Simulation summary

Q: What does HISS give for Hf_Ga with added H near the a-Al<sub>2</sub>O<sub>3</sub>/a-InGa<sub>3</sub>Zn<sub>2</sub>O<sub>8</sub> interface (distance from interface 1 into the amorphous InGa<sub>3</sub>Zn<sub>2</sub>O<sub>8</sub>: 2.2 Å) (remark: one site in one model; shallow levels aren't counted)?
A: The most stable charge state over the full E<sub>F</sub> range of the a-InGa<sub>3</sub>Zn<sub>2</sub>O<sub>8</sub> bandgap is 2 e.

Q: What does TASK give for Al on Ga's site near the interface of amorphous HfO2 on amorphous InGa3Zn2O8 (1.1 Å into the amorphous InGa3Zn2O8 from interface 1) (remark: one site in one model; shallow levels aren't counted)?
A: The most stable charge state over the full E<sub>F</sub> range of the a-InGa<sub>3</sub>Zn<sub>2</sub>O<sub>8</sub> bandgap is 0.00 e.